MgCo$_{2}$Mn$_{2}$O$_{8}$ (Imm2); r2SCAN+U; ΔE$_{f}$ -1.8 eV atom⁻¹
Li$_{3}$Mg$_{2}$NbO$_{6}$ (Fddd); r2SCAN; ΔE$_{f}$ -2.7 eV atom⁻¹
Sc$_{6}$Pt$_{5}$Sn (P2/m); r2SCAN; ΔE$_{f}$ -1.2 eV atom⁻¹
Ca$_{2}$PtAuAl$_{4}$ (Amm2); r2SCAN; ΔE$_{f}$ -0.8 eV atom⁻¹
C$_{15}$H$_{11}$IO$_{2}$S (P$\bar{1}$); r2SCAN+rVV10; ΔE$_{f}$ -0.1 eV atom⁻¹
Hf$_{4}$Ti$_{2}$Al$_{3}$C$_{3}$ (C2/c); r2SCAN; ΔE$_{f}$ -0.8 eV atom⁻¹
RbSrCdBr$_{5}$ (C2/c); r2SCAN+rVV10; ΔE$_{f}$ -1.7 eV atom⁻¹
BaFeP (P4/nmm); r2SCAN+rVV10; ΔE$_{f}$ -0.7 eV atom⁻¹
Ti$_{5}$Zn (P$\bar{6}$2m); r2SCAN; ΔE$_{f}$ 0.0 eV atom⁻¹
Mg$_{3}$In$_{4}$ (I4/mmm); r2SCAN; ΔE$_{f}$ -0.1 eV atom⁻¹
AgBiMoO5 (C2/c); r2SCAN; ΔE$_{f}$ -1.4 eV atom⁻¹
Ba$_{5}$Bi$_{4}$ (Cmce); r2SCAN+rVV10; ΔE$_{f}$ -1.2 eV atom⁻¹
BaSr$_{3}$S$_{4}$ (Cmmm); r2SCAN+rVV10; ΔE$_{f}$ -2.5 eV atom⁻¹
Li2YSbS4 (Imma); r2SCAN; ΔE$_{f}$ -1.4 eV atom⁻¹
Li$_{5}$Ni$_{4}$MnO$_{10}$ (P$\bar{1}$); r2SCAN+U; ΔE$_{f}$ -1.7 eV atom⁻¹
Ti3Pt4Si4 (Immm); r2SCAN; ΔE$_{f}$ -0.9 eV atom⁻¹
Pr$_{2}$Zn$_{5}$Sn (Cmcm); r2SCAN; ΔE$_{f}$ -0.5 eV atom⁻¹
Zr6ZnGa5 (Immm); r2SCAN; ΔE$_{f}$ -0.5 eV atom⁻¹
BaRh (Cmcm); r2SCAN; ΔE$_{f}$ -0.2 eV atom⁻¹
Li$_{3}$Hg (Fm$\bar{3}$m); r2SCAN; ΔE$_{f}$ -0.3 eV atom⁻¹
InGaS2 (I4/mcm); r2SCAN; ΔE$_{f}$ -0.7 eV atom⁻¹
NaSnICl$_{2}$ (P2$_{1}$/m); r2SCAN+rVV10; ΔE$_{f}$ -1.3 eV atom⁻¹
Ca$_{4}$Ce$_{3}$NpN$_{8}$ (R$\bar{3}$m); r2SCAN; ΔE$_{f}$ -1.5 eV atom⁻¹
Sc$_{5}$Hf (C2/m); r2SCAN; ΔE$_{f}$ 0.1 eV atom⁻¹